Simulation summary

compound; space group; case; functional; result
monoclinic BaNi₂Sn₂Sr; Cm; under biaxial strain of +0.75% in the (001) plane; DFT (PBEsol); "density of states within about 0.2 eV of the Fermi energy 0.558 states/eV per atom; elastic strain energy 0.610 meV atom⁻¹; mean in-plane normal stress in the tension-positive convention 0.540 GPa"
Bi2Se2Te; R3m; -; GFN1-xTB (tight binding); bulk modulus 49 GPa